Computed values

When an isolated pair of neutral Zn and Pt atoms (lowest electronic state found, relative to the separate atoms) is calculated with scalar-relativistic LDA (remark: not checked against measurements), the interaction energy at a separation of 0.35 Å is 8126.5 eV, the interaction energy at a separation of 0.4 Å is 5527.0 eV, the interaction energy at a separation of 0.45 Å is 3890.9 eV, the interaction energy at a separation of 0.5 Å is 2795.5 eV, the interaction energy at a separation of 0.6 Å is 1465.7 eV and the interaction energy at a separation of 0.7 Å is 800.9 eV.
When C replacing O (C<sub>O</sub>) in alpha-Al<sub>2</sub>O<sub>3</sub> (in its lowest form at each charge) is calculated with DD-r²SCAN (remark: not checked against measurements), the trace of the relaxation volume tensor for q = -2, E<sub>F</sub> at the VBM is 12.0 Å3, the relaxation volume in charge state -2 with the Fermi level at the conduction band minimum is -4.1 Å3, the dE_f/dε_∥ ((001) biaxial strain, tension positive, charge state -2, E<sub>F</sub> = E<sub>VBM</sub>) is -475 meV/%, the strain derivative of the defect formation energy for uniaxial stress along [100] (tensile strain positive), charge state -2, E<sub>F</sub> at the VBM, minimum over defect orientations is -202 meV/% and the maximum strain derivative of the defect formation energy over orientations, uniaxial tension along [100], charge state -2, Fermi level at the VBM is -133 meV/%.
We ran HSE06 on O vacancy with added F near the amorphous Al<sub>2</sub>O<sub>3</sub>/amorphous InGaZnO<sub>4</sub> interface (2.4 Å into the amorphous InGaZnO4 from interface 1) (remark: one site in one model; a nearby site is lower; a lower state of another sort isn't counted; a lower structure may be missing; includes a wider rearrangement of the stack; not checked against measurements) and found that its energy to release F to an interstitial site 6.3 Å into amorphous InGaZnO<sub>4</sub>, Fermi level at the CBM of amorphous InGaZnO<sub>4</sub> is 2.12 eV.
When the reaction [C5H13O2Si]* + Ru(chd)(CO)3 → [C5H13O2Si]Ru(chd)(CO)2* + CO (Ru(chd)(CO)3 = tricarbonyl(1,3-cyclohexadiene)ruthenium) at a full inhibitor layer of trimethoxy(propyl)silane (bound by Si(nPr)(OMe)3 + H* → SiC5H13O2* + CH4O; 2.8 per nm²) on amorphous SiO2 with 4.1 OH per nm² (1.45 nm² cell, gas at 10 Pa) is calculated with transition-state theory on r²SCAN+rVV10 (remark: not checked against measurements; one patch of a glass that a learned potential made; the slab has a lower form; with estimated vibrations), the Arrhenius activation energy of the gaseous product's desorption step, 250 °C is 0.10 eV, the log10 of the pre-exponential factor for product desorption in s⁻¹ at 250 °C is 12.0 and the log10 of the rate coefficient for desorption of the gaseous product in s⁻¹ at 250 °C is 11.1.